DFT results

Q: What does rev-vdW-DF2 give for the band of the O-H stretch of OH bonded to Hf (the 3rd highest in wavenumber of 3 such; one mode per cell) at the reacting site before the step Hf-O-H* + Zr(NMe2)4 → Hf-O-Zr(NMe2)3* + HNMe2 (earlier: HfCl4 binds at O-H and loses Cl as HCl, then H2O replaces the grafted group's Cl with OH, releasing HCl (three times)) on α-cristobalite SiO₂(101) slab bearing 4.9 single silanols (≡Si-OH) per square nanometer of surface (1.6 nm² surface cell)?
A: The mean length of the stretching bonds is 0.973 Å.